Crystal; Space group; Functional; Result
tetragonal Fe₃Rh; P4/nmm; DFT (r2SCAN); "ρ 8.97 g/cm^3; energy above the lowest-energy combination of other phases 104 meV per atom; E_coh per atom 4.92 eV/atom; D(EF) 0.63 per eV per atom"
tetragonal YTiSi; P4/nmm; DFT (PBEsol); "ρ 4.57 g/cm^3; energy above the lowest-energy combination of other phases 3 meV per atom; D(EF) 1.07 per eV per atom"
trigonal GeSbTe₂I; P321; r2SCAN+rVV10; "ρ 5.71 g/cm^3; energy above the lowest-energy combination of other phases 39 meV per atom; E_coh per atom 2.81 eV/atom"
orthorhombic SrCoAl₄; Cmcm; DFT (r2SCAN); "ρ 3.78 g/cm^3; energy above the lowest-energy combination of other phases 154 meV per atom; E_coh per atom 3.72 eV/atom; D(EF) 0.43 per eV per atom"
trigonal Cs₂Li₃Lu₉O₁₆; P3̄m1; DFT (r2SCAN); "ρ 7.52 g/cm^3; E_coh per atom 6.29 eV/atom"
monoclinic GaMoO₄; C2/m; DFT (r2SCAN); "ρ 5.11 g/cm^3; E_coh per atom 5.32 eV/atom"
tetragonal GaB₄As₅; I4̄; r2SCAN+rVV10; "ρ 5.35 g/cm^3; energy above the lowest-energy combination of other phases 98 meV per atom; E_coh per atom 4.44 eV/atom"
Ba2CeIrO6; Fm-3m; r2SCAN+U; "ρ 7.78 g/cm^3; energy above the lowest-energy combination of other phases -4 meV per atom; D(EF) 0.37 per eV per atom"
trigonal Ba₃ZnRuIrO₉; P3̄m1; r2SCAN+rVV10; "ρ 7.48 g/cm^3; energy above the lowest-energy combination of other phases 6 meV per atom; E_coh per atom 5.32 eV/atom"
cubic Cs₂HgTe; Fm3̄m; r2SCAN+rVV10; "ρ 5.68 g/cm^3; energy above the lowest-energy combination of other phases 12 meV per atom; E_coh per atom 2.14 eV/atom"
orthorhombic CsKCuPO₄; P2₁2₁2₁; DFT (r2SCAN); "ρ 4.02 g/cm^3; energy above the lowest-energy combination of other phases 53 meV per atom; E_coh per atom 4.54 eV/atom"
monoclinic Cs₃KLi₂(PO₄)₂; P2₁/m; DFT (r2SCAN); "ρ 3.92 g/cm^3; energy above the lowest-energy combination of other phases 5 meV per atom; E_coh per atom 4.67 eV/atom"